Heusler Pd2HfAl, r2SCAN-relaxed structure
functional: LAK
remark: the lattice has imaginary phonons at 295 K in one or more functionals
ballistic conductance per unit area across the (001) plane: 0.560 ×10¹⁵ S/m²
ballistic conductance per unit area across the (110) plane: 0.635 ×10¹⁵ S/m²
ballistic conductance per unit area across the (111) plane: 0.682 ×10¹⁵ S/m²